Computed values

Within optB88-vdW, the (100) surface of WMoSi4 (C2/m) (15.6 Å film) is found to have a density of states within about 0.2 eV of the Fermi level of 0.273 states/eV per atom.